rigid-ion Morse (force field) gives the (100) surface of SrMg2O3 (Immm) (5.0 Å film) a surface energy of 1.4 J/m².
HSEsol gives a neutral V_Cu center (next to 1 Au, 1 Cu and 6 Sn) in Au2Cu3InSn6 (Cm) (periodic cell with 36 atoms) a density of states within about 0.4 eV of the Fermi level of 0.308 states/eV per atom.
r2SCAN meta-GGA gives the (100) surface of ordered Cd0.5Hg0.5S (P-4m2) (14.5 Å thick) an ionization potential of 6.0 eV.
optB88-vdW gives Co2Ni7Sc3 (C2/m) a density of states within about 0.4 eV of the Fermi level of 1.035 states/eV per atom, a spin polarisation near the Fermi level of -30.91 % and a largest spin moment on one atom of 1.206 μB.
r2SCAN meta-GGA predicts that the (110) surface of Ba2O8Zr3 (C2/m) (17.2 Å thick) has an electron affinity of 1.0 eV.
HSEsol predicts that K4In3GaS8 (P1) has a calculated band gap of 3.1 eV.
r²SCAN+rVV10 gives a 2D form of ordered GaSe0.75S0.25 (C2/m) (1L) (remark: doubtful) an ionization potential of 6.1 eV.
r²SCAN+rVV10 predicts that the (110) surface of Ni2Ti3W (P4/mmm) (8.7 Å thick) has a surface energy of 2.5 J/m².
SOGGA gives Ba3Nb2O9Y (P-3m1) a density of states within about 0.4 eV of the Fermi level of 0.222 states/eV per atom.
DFT-LDA predicts that a neutral Au_Ga center (4-fold site) in Au4Ca2Ga3Mg (P-4m2) (pure-element reservoirs, 30-atom supercell) (remark: doubtful: it includes the strain energy of another functional's geometry) has a formation energy of 0.1 eV.
GGA-PBEsol gives a neutral V_In center (site 2 of 6) in ordered InP0.875As0.125 (Amm2) (pure-element reservoirs, 32-atom supercell) a formation energy of 4.1 eV.
r²SCAN+SOC predicts that a W_V center in Mo6TiV (P4/mmm) (1 in every 4 substituted) has a substitution energy of 0.2 eV.
PET-OMat-S (machine-learned potential) gives the (010) surface of Mo5TiV6 (Cmmm) (12.9 Å thick) a surface energy of 2.6 J/m².
HSE06 hybrid DFT predicts that the (10-10) surface of AlHfPt (P-62m) (12.3 Å thick) has a density of states within about 0.2 eV of the Fermi level of 0.386 states/eV per atom.
r²SCAN+SOC predicts that a Nb_Ti center in cubic Laves phase Cr2Ti (1 in every 8 substituted) has a substitution energy of 0.0 eV.
GGA-PBEsol predicts that Mg4BC (P3m1) has a transverse speed of sound in a polycrystal of 4.411 km/s and an elastic Debye temperature of 594.7 K.